Calculated properties

With r2SCAN meta-GGA, we obtain for Np2CdTl3O9 [#164] a distance between the nearest neptunium and oxygen atoms of 1.97 Å, a distance between the nearest cadmium and oxygen atoms of 2.32 Å and a distance between the nearest thallium and oxygen atoms of 2.97 Å. Calculations on Li2GeBr4 [#43] with r2SCAN+rVV10 yield an effective mass of holes in the c direction of 0.92 mₑ, an effective mass of holes in the b direction of 1.6 mₑ and a hole effective mass along a of 1.7 mₑ. Calculations on Mo15W [#65] with r2SCAN meta-GGA yield a modulus of rigidity of 131 GPa, a modulus of elasticity of 339 GPa, a Poisson's ratio (μ) of 0.30, a density ρ of 10.8 g/cm3, a modulus of hydrostatic compression of 276 GPa and an A_U of 0.23. With r2SCAN meta-GGA, we obtain for Co2La2Ge2C [#12] a V_zz at the C nucleus of -2.85 ×10²¹ V/m² and a (V_xx − V_yy)/V_zz at the C site of 0.12.